Calculated properties

compound & symmetry & case & functional & remark & γ_surf [J/m²] \\
\hline
(111)-oriented fcc scandium surface & - & 5.4 Å film & DFT-LDA & - & 1.43 \\
(100)-oriented ordered PtGe0.5Si0.5 surface & Pmn2_1, #31 & 7.3 Å film & DFT (PBEsol) & doubtful: it includes the strain energy of another functional's geometry & 1.50 \\
(100)-oriented ordered Zr0.5Ti0.5N surface & Pmmn, #59 & 9.3 Å film & DFT (PBEsol) & doubtful: it includes the strain energy of another functional's geometry & 2.65 \\
(100)-oriented Na5SrCaP3 surface & I-4m2, #119 & 9.9 Å film & SevenNet-l3i5 (machine-learned potential) & - & 0.29 \\
lautite (CuAsS) & - & (001)-oriented surface, 8.1 Å film & DFT (PBE) & doubtful: it includes the strain energy of another functional's geometry & 0.90 \\
NaC (sodium carbide) & I4_1/acd, #142 & (110)-oriented surface, 7.2 Å film & PBE+D4 & doubtful: it includes the strain energy of another functional's geometry & 0.51 \\
(001)-oriented rock salt hafnium nitride surface & - & 9.1 Å film & revPBE & doubtful: it includes the strain energy of another functional's geometry & 1.37 \\
(0001)-oriented alpha-quartz germanium dioxide surface & - & 9.6 Å film & PBE+D3(BJ) & doubtful: it includes the strain energy of another functional's geometry & 0.69 \\